First-principles data

formula & case & functional & shortest distance from the molecule's O to the surface's Hf [Å] & shortest distance from the molecule's Mo to the surface's O [Å] & shortest distance from the molecule's Cl to the surface's Hf [Å] & elongation of the molecule's most stretched Mo-Cl bond on adsorption [%] & net Bader charge of the adsorbed molecule [e] \\
\hline
hydroxylated monoclinic HfO2(-111), with 2.3 terminal OH and 2.3 bridging OH per nm² & MoO2Cl2 adsorbed, 1.31 nm² cell & r2SCAN+rVV10 & 2.17 & 2.06 & 2.63 & 12 & -0.19 \\